DFT results

formula, symmetry, method, lowest optical phonon frequency at Γ (imaginary shown as negative) [cm^-1]
Ca₂CrP₃, P1̄, r2SCAN meta-GGA, 102.1
Ge₆Se₅Te, C2/m, PET-MAD-S 1.6 (machine-learned potential), -95.86